Simulation summary

When Mg1 S3 Zn2 in Imm2 is calculated with r²SCAN, the m_e* (DOS) is 0.23 m0, the effective DOS N_c (T = 300 K) is 2.7e+18 cm⁻³, the energy separation to the next conduction band is 1.61 eV, the effective hole mass is 1.0 m0, the hole DOS mass m_dh is 2.3 m0 and the effective density of states in the valence band at 300 K is 8.6e+19 cm⁻³. When F7 Mn1 Y1 in P2_1/c is calculated with r2SCAN+U, the m_e* (DOS) is 9.0 m0, the effective DOS N_c (T = 300 K) is 6.8e+20 cm⁻³, the energy separation to the next conduction band of the same spin is 0.00 eV, the effective hole mass is 42 m0, the hole DOS mass m_dh is 21 m0 and the effective density of states in the valence band at 300 K is 2.4e+21 cm⁻³. We ran r²SCAN on B2 F1 Li6 O6 Rb1 in Pnma and found that its m_e* (DOS) is 0.63 m0, its effective DOS N_c (T = 300 K) is 1.3e+19 cm⁻³, its energy separation to the next conduction band is 0.35 eV, its effective hole mass is 3.3 m0, its hole DOS mass m_dh is 7.8 m0 and its effective density of states in the valence band at 300 K is 5.5e+20 cm⁻³. When Au1 F6 H1 K2 in P-1 is calculated with r²SCAN, the m_e* (DOS) is 28 m0, the effective DOS N_c (T = 300 K) is 3.8e+21 cm⁻³, the energy separation to the next conduction band is 2.87 eV, the effective hole mass is 7.1 m0, the hole DOS mass m_dh is 13 m0 and the effective density of states in the valence band at 300 K is 1.1e+21 cm⁻³. When Br6 K3 Na2 Tl1 in C2/m is calculated with r2SCAN+rVV10, the m_e* (DOS) is 1.1 m0, the effective DOS N_c (T = 300 K) is 2.9e+19 cm⁻³, the energy separation to the next conduction band is 0.52 eV, the effective hole mass is 2.5 m0, the hole DOS mass m_dh is 3.0 m0 and the effective density of states in the valence band at 300 K is 1.3e+20 cm⁻³. When Ba1 Mo2 O11 Se2 in Cmc2_1 is calculated with r²SCAN, the m_e* (DOS) is 3.5 m0, the effective DOS N_c (T = 300 K) is 1.6e+20 cm⁻³, the energy separation to the next conduction band is 0.02 eV, the effective hole mass is 6.9 m0, the hole DOS mass m_dh is 6.2 m0 and the effective density of states in the valence band at 300 K is 3.9e+20 cm⁻³. We ran r2SCAN+rVV10 on Br6 Cd1 Rb1 Tl1 in P312 and found that its m_e* (DOS) is 0.75 m0, its effective DOS N_c (T = 300 K) is 1.6e+19 cm⁻³, its energy separation to the next conduction band is 2.32 eV, its effective hole mass is 5.5 m0, its hole DOS mass m_dh is 16 m0 and its effective density of states in the valence band at 300 K is 1.6e+21 cm⁻³. When Cl4 Cs1 Rb2 Tl1 in P2/m is calculated with r2SCAN+rVV10, the m_e* (DOS) is 0.76 m0, the effective DOS N_c (T = 300 K) is 1.7e+19 cm⁻³, the energy separation to the next conduction band is 0.73 eV, the effective hole mass is 5.2 m0, the hole DOS mass m_dh is 8.4 m0 and the effective density of states in the valence band at 300 K is 6.1e+20 cm⁻³.